| Formula | Symmetry | Method | Width of the energy window where the principal components of Re ε differ in sign [eV] | Smallest principal value of ħω_p [eV] | Plasma frequency anisotropy ωp,mid/ωp,max along the principal axes | T_vis (daylight, 200 nm thick film) [%] | Plasmonic quality factor −ε1/ε2 at 555 nm |
|---|---|---|---|---|---|---|---|
| Co4Nb4Si7 | I4/mmm, No. 139 | DFT-r2SCAN | 0.00 | 2.14 | 0.75 | 0.00 | 0.00 |